Simulation summary

DD-PBE0 on HSE06 geometries gives As on N's site next to Sc on Ga's site in wurtzite GaN (space group P63mc) (charge +2, spin 1, about Cs symmetry) a net spin magnetization summed over all As sites of 0.78 electrons, a net spin magnetization summed over all Ga sites of 0.21 electrons, a net spin magnetization summed over all N sites of 1.02 electrons and a net spin magnetization summed over all Sc sites of 0.00 electrons. DD-PBE0 on HSE06 geometries gives As on Si's site next to Cl on C's site in 4H-SiC (space group P63mc) (4H polytype, charge +1, spin 1/2, on the hexagonal site of C and the hexagonal site of Si, about Cs symmetry) a net spin magnetization summed over all As sites of 0.00 electrons, a net spin magnetization summed over all C sites of 0.27 electrons, a net spin magnetization summed over all Cl sites of 0.02 electrons and a net spin magnetization summed over all Si sites of 0.71 electrons.